C<sub>26</sub>H<sub>24</sub>Cd<sub>2</sub>N<sub>6</sub>O<sub>14</sub> [No. 2] was studied in r²SCAN+rVV10, where its elastic stiffness C44 equals 7.3 GPa, its elastic stiffness C55 equals 6.0 GPa, its elastic stiffness C66 equals 11.1 GPa, its elastic stiffness C14 equals 2.7 GPa, its elastic stiffness C15 equals 5.9 GPa and its elastic stiffness C16 equals 5.6 GPa.